{"compound": "CaCo2Si2N", "space_group": "I4/mmm", "method": "r2SCAN", "cell parameter a [Å]": 3.710, "c-axis length [Å]": 11.77, "calculated density [g/cm³]": 4.679, "mean NN distance [Å]": 2.040, "min. internuclear distance [Å]": 1.727}
{"compound": "TaCuGa2", "space_group": "P4/mmm", "system": "germanium-on-gallium substitution, 1 in every 16 substituted", "method": "r2SCAN", "cell parameter a [Å]": 3.937, "c-axis length [Å]": 3.768, "⟨dNN⟩ (dopant site, 12-fold coordination) [Å]": 2.755, "volume change per atom [%]": 0.314}
{"compound": "K2ZnF4", "space_group": "I4/mmm", "method": "HSE06", "cell parameter a [Å]": 4.087, "c-axis length [Å]": 13.14, "calculated density [g/cm³]": 3.321, "mean NN distance [Å]": 2.204, "min. internuclear distance [Å]": 2.025, "experiment": "a = 4.058, c = 13.109 Å (K2NiF4 type)"}
{"compound": "Ru2NiCuAl4", "space_group": "Pmmm", "method": "r2SCAN", "cell parameter a [Å]": 3.018, "lattice parameter b [Å]": 5.657, "c-axis length [Å]": 6.024, "calculated density [g/cm³]": 6.981, "mean NN distance [Å]": 2.541, "average distance d_avg from Ru to the 14 nearest atoms [Å]": 2.720}
{"compound": "CrPO4F", "space_group": "C2/c", "system": "nitrogen-on-oxygen substitution (site 1 of 2), 1 in every 16 substituted", "method": "r2SCAN", "cell parameter a [Å]": 6.787, "lattice parameter b [Å]": 7.546, "c-axis length [Å]": 7.170, "average distance from the impurity site to its closest neighbour [Å]": 1.654, "volume change per atom [%]": -0.552}
{"compound": "Ge3SiC", "space_group": "Cm", "system": "phosphorus-on-carbon substitution (next to 3 Ge and 1 Si), 1 in every 6 substituted", "method": "r2SCAN", "cell parameter a [Å]": 12.10, "lattice parameter b [Å]": 3.774, "c-axis length [Å]": 9.054, "⟨dNN⟩ (dopant site, 4-fold coordination) [Å]": 2.393, "volume change per atom [%]": 3.583}
{"compound": "Ca3Pd2", "space_group": "R-3", "method": "r2SCAN", "cell parameter a [Å]": 8.920, "c-axis length [Å]": 16.89, "experiment": "a = 8.939, c = 16.9 Å (hR45)"}
{"compound": "kesterite Cu2ZnGeS4", "space_group": "I-4", "system": "Re substituting for Cu (site 1 of 2), 1 in 10", "method": "r2SCAN", "cell parameter a [Å]": 5.328, "c-axis length [Å]": 10.65, "⟨dNN⟩ (dopant site, 4-fold coordination) [Å]": 2.247, "volume change per atom [%]": 1.977}
{"compound": "RuIr2Co", "space_group": "I-4m2", "system": "manganese-on-iridium substitution (site 1 of 2), 1 in every 16 substituted", "method": "PBEsol", "remark": "doubtful", "cell parameter a [Å]": 3.712, "c-axis length [Å]": 7.468, "⟨dNN⟩ (dopant site, 12-fold coordination) [Å]": 2.603, "volume change per atom [%]": -0.534}
{"compound": "Mo6SnSe8", "space_group": "R-3", "system": "gallium-on-tin substitution, 1 in every 4 substituted", "method": "r2SCAN", "cell parameter a [Å]": 9.632, "c-axis length [Å]": 11.94, "⟨dNN⟩ (dopant site, 8-fold coordination) [Å]": 3.151, "volume change per atom [%]": 0.074}
{"compound": "Sr2Pd3AuGa4", "space_group": "P-4m2", "system": "cadmium-on-gallium substitution (site 1 of 3), 1 in every 16 substituted", "method": "r2SCAN", "cell parameter a [Å]": 4.502, "c-axis length [Å]": 10.12, "⟨dNN⟩ (dopant site, 4-fold coordination) [Å]": 2.712, "volume change per atom [%]": 0.885}
{"compound": "NbMoAs4", "space_group": "P2/m", "method": "r2SCAN", "cell parameter a [Å]": 7.783, "lattice parameter b [Å]": 3.375, "c-axis length [Å]": 8.672, "calculated density [g/cm³]": 7.684, "mean NN distance [Å]": 2.581, "angle β between the conventional lattice vectors a and c [°]": 112.1}
{"compound": "SnSiGe2", "space_group": "P3m1", "method": "r2SCAN", "cell parameter a [Å]": 4.110, "c-axis length [Å]": 27.23}
{"compound": "A15 Nb3Al", "space_group": "Pm-3n", "system": "silver-on-aluminum substitution, 1 in every 8 substituted", "method": "r2SCAN", "cell parameter a [Å]": 5.190, "⟨dNN⟩ (dopant site, 12-fold coordination) [Å]": 2.945, "volume change per atom [%]": 0.409}
{"compound": "B2 PdCu", "space_group": "Pm-3m", "system": "Hf substituting for Cu, 25% Hf", "method": "r2SCAN", "cell parameter a [Å]": 3.061, "⟨dNN⟩ (dopant site, 8-fold coordination) [Å]": 2.651, "volume change per atom [%]": 8.041}
{"compound": "MnAl6", "space_group": "Cmcm", "system": "Ag substituting for Mn, 1 in 6", "method": "r2SCAN", "cell parameter a [Å]": 7.470, "lattice parameter b [Å]": 6.472, "c-axis length [Å]": 8.805, "⟨dNN⟩ (dopant site, 10-fold coordination) [Å]": 2.672, "volume change per atom [%]": 1.723}